{"formula": "near-interfacial oxygen vacancy in the GeO2/Ge(001) system", "case": "2.1 Å into the amorphous GeO2 from interface 1, total charge 0, reaction: Ge-Ge + HF → Ge-F + H-Ge", "xc": "r2SCAN+rVV10", "remark": "one path at one site in one model; the reactants have a lower arrangement; not checked against measurements", "energy of the initial state relative to the neutral site alone and HF in the gas [eV]": -0.42}
{"formula": "an O vacancy near the interface of nitrided SiO2 on the polar faces of 4H-SiC", "case": "5.6 Å into the amorphous SiO2 from interface 1, the Si face, (0001), of 4H-SiC against nitrided SiO2, total charge 0, reaction: Si-Si + HF → Si-F + H-Si", "xc": "RPBE", "remark": "one path at one site in one model; may include a change elsewhere in the stack; not checked against measurements", "energy of the initial state relative to the neutral site alone and HF in the gas [eV]": 0.16, "energy of the final state relative to the neutral site alone and HF in the gas [eV]": -2.04}
{"formula": "regular Si-O bonding site near the all-amorphous interface of La2O3 on SiO2", "case": "2.7 Å into the amorphous SiO2 from interface 1, total charge 0, reaction: among the atoms of Si-O + HF, a step that breaks La-F, La-O, La-O, La-O, La-F, O-Si and O-H and forms La-O, La-O, La-O, La-O, La-H, O-H and Si-F", "xc": "HISS", "remark": "one path at one site in one model; may include a change elsewhere in the stack; not checked against measurements", "energy of the initial state relative to the neutral site alone and HF in the gas [eV]": -1.36, "energy of the final state relative to the neutral site alone and HF in the gas [eV]": -0.86}
{"formula": "regular In–O bond near the Al2O3/cation-terminated In0.5Ga0.5As(001) interface", "case": "0.5 Å into the amorphous Al2O3 from interface 1, the upper cation-terminated (001) face of In0.5Ga0.5As against Al2O3, total charge 0, reaction: among the atoms of In-O + HF, a step that breaks In-O and F-H and forms O-H", "xc": "RPBE", "remark": "one path at one site in one model; not checked against measurements", "energy of the initial state relative to the neutral site alone and HF in the gas [eV]": 1.15, "energy of the final state relative to the neutral site alone and HF in the gas [eV]": 0.05}
{"formula": "near-interface Si-O bond in amorphous SiO2/β-Ga2O3(-201)", "case": "1.7 Å into the amorphous SiO2 from interface 1, total charge 0, reaction: Si-O + HF → Si-F + H-O", "xc": "r²SCAN", "remark": "one path at one site in one model; the bonds that change differ from those named; an end point may not be fully relaxed; the reactants have a lower arrangement; not checked against measurements", "energy of the initial state relative to the neutral site alone and HF in the gas [eV]": -0.10}
{"formula": "a regular Si-Si bond near the interface of SiO2 on relaxed Si0.5Ge0.5(001)", "case": "0.7 Å into the Si0.5Ge0.5 from interface 2, total charge 0, reaction: Si-Si + HF → Si-F + H-Si", "xc": "r²SCAN", "remark": "one path at one site in one model; not checked against measurements", "energy of the initial state relative to the neutral site alone and HF in the gas [eV]": -0.03, "energy of the transition state relative to the neutral site alone and HF in the gas [eV]": 1.47, "energy of the final state relative to the neutral site alone and HF in the gas [eV]": -0.24}